Simulation summary

Within r2SCAN, BaLa5In2 [P4/mmm] is found to have a total magnetic moment per atom of 0.02 μ_B/atom. LiAlTiSe4 [P2/m, monoclinic] was studied in r2SCAN, where its total magnetic moment per atom equals 0.00 μ_B/atom. Zn(C2H3O2)2·2H2O [C2/c] was studied in r2SCAN+rVV10, where its total magnetic moment per atom equals 0.00 μ_B/atom. Mg2RhAg [Fm-3m] was studied in PBEsol, where its total magnetic moment per atom equals 0.00 μ_B/atom. La2MgO4 [P42/ncm, tetragonal] was studied in r2SCAN, where its total magnetic moment per atom equals 0.00 μ_B/atom. Within r2SCAN, CaMgCd2O4 [Pmn21, orthorhombic] is found to have a total magnetic moment per atom of 0.00 μ_B/atom. Within PBEsol, Ni3GaGe2 [P6/mmm, hexagonal] is found to have a total magnetic moment per atom of 0.00 μ_B/atom. Within r2SCANh, KBiNb4O4F16 [Pnn2, orthorhombic] is found to have a total magnetic moment per atom of 0.00 μ_B/atom.